DFT results

r²SCAN+rVV10 run on orthorhombic Sb2Se3 (space group Pnma), Cl_i center finished: distance from the Cl atom to its nearest neighbour, Sb (charge -1) = 2.81 Å